First-principles data

DFT (r2SCAN) predicts that the (1 0 0) face of Zn$_{8}$Ge$_{4}$Si$_{4}$BiP$_{15}$ (No. 1) (remark: may be polar) has a surface formation energy of 0.96 J/m^2.
DFT (r2SCAN) predicts that the (11$\bar{2}$1) face of strontium copper mercury phosphide (Sr$_{17}$Cu$_{18}$HgP$_{18}$) (No. 164) (remark: perhaps lowered by a distortion) has a surface formation energy of 0.93 J/m^2.
DFT (r2SCAN) gives the (1 0 0) face of sodium protactinium oxide (NaPaO$_{3}$) (No. 221) a surface formation energy of 0.76 J/m^2.
r2SCAN+rVV10 gives the (001) surface of InSn2As (I-42d) a surface formation energy of 0.64 J/m^2.